When Sc3GaAl2N6 (space group P-3m1) is calculated with PET-OMAD-S (machine-learned potential), the mean atomic volume is 10 Å³ per atom.